Calculations on tin-119 Mössbauer spectra of rhombohedral AuSn2SeS3 [R-3m] with r2SCAN+rVV10 yield a ⟨δ⟩ relative to CaSnO3 or SnO2 of 2.07 mm/s. Calculations on tin-119 Mössbauer spectra of triclinic La5Ga4SnSb10 [P1] with r2SCAN+rVV10 yield a ⟨δ⟩ relative to CaSnO3 or SnO2 of 2.22 mm/s. With r2SCAN+rVV10, we obtain for tin-119 Mössbauer spectra of monoclinic MnInSn2Se4 [P2/m] a ⟨δ⟩ relative to CaSnO3 or SnO2 of 3.71 mm/s. Calculations on tin-119 Mössbauer spectra of tetragonal SrRuPdSn2 [P4/nmm] with DFT-r2SCAN yield a ⟨δ⟩ relative to CaSnO3 or SnO2 of 1.77 mm/s. With r2SCAN+rVV10, we obtain for tin-119 Mössbauer spectra of rhombohedral Sn7SBr12 [R-3] a ⟨δ⟩ relative to CaSnO3 or SnO2 of 4.14 mm/s. With DFT-r2SCAN, we obtain for tin-119 Mössbauer spectra of orthorhombic Sc6Ga2Sn [Immm] a ⟨δ⟩ relative to CaSnO3 or SnO2 of 1.71 mm/s. Calculations on the 119Sn Mössbauer spectrum of Y2IrSn6 [Cmmm] with DFT-r2SCAN yield a ⟨δ⟩ relative to CaSnO3 or SnO2 of 2.03 mm/s. With DFT-r2SCAN, we obtain for tin-119 Mössbauer spectra of orthorhombic Ba2Sn3Sb [Fmmm] a ⟨δ⟩ relative to CaSnO3 or SnO2 of 2.43 mm/s. Calculations on the 119Sn Mössbauer spectrum of Sn2SiSe4 [P21/c] with r2SCAN+rVV10 yield a ⟨δ⟩ relative to CaSnO3 or SnO2 of 3.59 mm/s. Calculations on tin-119 Mössbauer spectra of orthorhombic CaRh6Sn6 [Immm] with DFT-r2SCAN yield a ⟨δ⟩ relative to CaSnO3 or SnO2 of 1.74 mm/s. With DFT-r2SCAN, we obtain for tin-119 Mössbauer spectra of orthorhombic La2AuSn3 [Fmmm] a ⟨δ⟩ relative to CaSnO3 or SnO2 of 1.81 mm/s. Calculations on tin-119 Mössbauer spectra of monoclinic Ti3Sn5S12 [Pm] with r2SCAN+rVV10 yield a ⟨δ⟩ relative to CaSnO3 or SnO2 of 2.90 mm/s. With r2SCAN+rVV10, we obtain for tin-119 Mössbauer spectra of monoclinic MnInSn2S5 [P2_1] a ⟨δ⟩ relative to CaSnO3 or SnO2 of 2.95 mm/s. Calculations on the 119Sn Mössbauer spectrum of CsRb3Mg2Sn2 [Pm] with DFT-r2SCAN yield a ⟨δ⟩ relative to CaSnO3 or SnO2 of 2.08 mm/s. With DFT-r2SCAN, we obtain for the 119Sn Mössbauer spectrum of Gd2YNiPt2Sn3 [Amm2] a ⟨δ⟩ relative to CaSnO3 or SnO2 of 1.70 mm/s. With DFT-r2SCAN, we obtain for tin-119 Mössbauer spectra of monoclinic Y3Cu2Sn4 [C2/m] a ⟨δ⟩ relative to CaSnO3 or SnO2 of 1.75 mm/s.